single Mo atom adsorbed on the Cu(100) surface at 1/4 ML I coverage; RPBE (remark: not checked against measurements; the added element's arrangement is assumed); lowest-barrier direction's hop activation energy: 0.257 eV
one Ru ad-atom on Ru(0001) covered by 1.0 ML of pseudomorphic Cu; r²SCAN+rVV10 (remark: not checked against measurements; the adatom is metastable, as it's lower once it enters or rearranges the surface; it may sink or react before it hops; it's partly embedded in the top layer; the added element's arrangement is assumed); lowest-barrier direction's hop activation energy: 0.496 eV; Ea for exchange with a surface atom: 0.235 eV